{"formula": "rhombohedral Ti2Si5C7", "sg": "No. 160", "case": "point defect P_Si (site 2 of 5), with 20% phosphorus", "xc": "DFT-LDA", "remark": "doubtful: the moment doesn't fit the electron count, so bands are partly filled on this k-mesh", "net spin magnetic moment per cell [Bohr magnetons]": 0.651, "maximum site-projected spin moment [Bohr magnetons]": 0.423}
{"formula": "ScAlGe", "case": "(100) film, about 8 Å thick (on the ordered crystal's own axes), with In for the outermost Al", "xc": "hybrid DFT (HSE06)", "near-Fermi-level density of states (DOS, window half-width ≈ 0.2 eV) [states/eV per atom]": 0.337}
{"formula": "tetragonal InTe", "xc": "DFT (PBEsol)", "G_Hill [GPa]": 17.55, "Young's modulus (Voigt–Reuss–Hill average) [GPa]": 43.40, "elastic stiffness c11 [GPa]": 43.68, "elastic stiffness c12 [GPa]": 15.07, "elastic stiffness c13 [GPa]": 17.37, "elastic stiffness c33 [GPa]": 64.52}
{"formula": "InGa7AsP7", "sg": "Pm", "case": "middle pair", "xc": "DFT (PBEsol)", "remark": "doubtful: the cells may differ in a second way, such as a distortion that only some of them made, so their differences needn't come from the stated change", "pair binding energy (negative = bound) [eV]": 0.088}
{"formula": "tetragonal MnW2B2", "sg": "No. 127", "xc": "hybrid DFT (HSE06)", "remark": "not the ground state", "near-Fermi-level density of states (DOS, window half-width ≈ 0.4 eV) [states/eV per atom]": 0.234, "spin polarisation of the electronic states near the Fermi level [%]": 27.50, "maximum site-projected spin moment [Bohr magnetons]": 3.383}
{"formula": "orthorhombic Rh7CoW", "sg": "No. 42", "xc": "PBEsol+DMFT", "largest persistent d-electron local moment in the paramagnet [Bohr magnetons]": 0.659, "maximum instantaneous local moment of a d shell [Bohr magnetons]": 1.627, "quasiparticle mass enhancement 1/Z": 1.382}
{"formula": "monoclinic GaNa5Ge2(001) slab", "sg": "No. 11", "case": "t_film = 8.1 Å", "xc": "DFT (r2SCAN)", "surface formation energy [J m⁻²]": 0.31}
{"formula": "PdCo2NiGe2", "sg": "P3m1", "case": "(11-20) surface, 6.0 Å film", "xc": "EV93", "net spin moment [Bohr magnetons per atom]": 0.36}
{"formula": "tetragonal In6YLa", "sg": "No. 123", "case": "point defect K_La, 1-in-4 replacement", "xc": "DFT (r2SCAN)", "near-Fermi-level density of states (DOS, window half-width ≈ 0.4 eV) [states/eV per atom]": 0.449}
{"formula": "trigonal HgCd2Mg3S6", "sg": "No. 156", "case": "point defect Au_Hg, 1-in-4 replacement", "xc": "hybrid DFT (HSE06)", "calculated energy gap between occupied and unoccupied states [eV]": 0.000}
{"formula": "orthorhombic Zn5Au2Ir", "sg": "No. 69", "xc": "DFT-LDA", "calculated band gap [eV]": 0.00}
{"formula": "La3Pt3Ge", "sg": "P-1", "case": "neutral La vacancy (7-fold site), 28-atom cell", "xc": "DFT (PBEsol)", "near-Fermi-level density of states (DOS, window half-width ≈ 0.4 eV) [states/eV per atom]": 0.688}
{"formula": "trigonal Y2CN2O2", "sg": "No. 164", "xc": "DFT (r2SCAN)", "ΔHf [eV per atom]": -2.43}
{"formula": "tetragonal AlCo6Ge", "sg": "No. 123", "case": "neutral point defect V_Co (site 3 of 3), periodic cell with 32 atoms", "xc": "DFT (PBEsol)", "near-Fermi-level density of states (DOS, window half-width ≈ 0.4 eV) [states/eV per atom]": 1.185, "spin polarisation of the electronic states near the Fermi level [%]": -62.51, "net spin magnetic moment per cell [Bohr magnetons]": 29.72, "maximum site-projected spin moment [Bohr magnetons]": 1.738}
{"formula": "trigonal Sn5Cu4Au2Pd", "sg": "No. 156", "case": "neutral point defect Pd_Cu (site 3 of 4), periodic cell with 36 atoms", "xc": "hybrid DFT (HSE06)", "near-Fermi-level density of states (DOS, window half-width ≈ 0.4 eV) [states/eV per atom]": 0.348}
{"formula": "orthorhombic Ta7Ge", "sg": "No. 69", "xc": "r²SCAN+rVV10", "calculated band gap [eV]": 0.00}
{"formula": "CdGePAs", "sg": "C2", "case": "In substituting for Ge, 1 in 10", "xc": "DFT (PBEsol)", "substitutional energy [eV]": 0.33}
{"formula": "orthorhombic Ni5Ta", "sg": "No. 65", "xc": "EAM (force field)", "remark": "without LO-TO splitting", "top zone-centre optical mode [cm-1]": 302}
{"formula": "tetragonal Pt2FeW", "sg": "No. 139", "xc": "hybrid DFT (HSE06)", "net spin moment [Bohr magnetons per atom]": 0.51}
{"formula": "orthorhombic AlZr4N2", "sg": "No. 63", "xc": "OFR2", "near-Fermi-level density of states (DOS, window half-width ≈ 0.4 eV) [states/eV per atom]": 0.414}
{"formula": "trigonal ordered AlP0.75As0.25(11-20) slab", "sg": "No. 156", "case": "t_film = 7.8 Å", "xc": "hybrid DFT (HSE06)", "mean distance to the closest neighbouring atom [angstrom]": 2.335, "separation of the film's two opposite outermost atomic planes [angstrom]": 6.497, "minimum interatomic distance [angstrom]": 2.294}
{"formula": "TeAsCl", "case": "neutral point defect V_Cl in a sheet, periodic cell with 36 atoms", "xc": "hybrid DFT (HSE06)", "remark": "doubtful", "electron affinity [eV]": 5.33}
{"formula": "monoclinic ordered Ba0.5Sr0.5AuAs0.75P0.25", "sg": "No. 5", "xc": "DFT (r2SCAN)", "cell volume per atom [Å³/atom]": 26.0}
{"formula": "ScRbCs2F6", "case": "thin (110)-oriented layer, roughly 13 angstroms thick, using the ordered phase's crystallographic axes, outermost fluorine atoms replaced by chlorine", "xc": "DFT-LDA", "electron affinity [eV]": 2.71}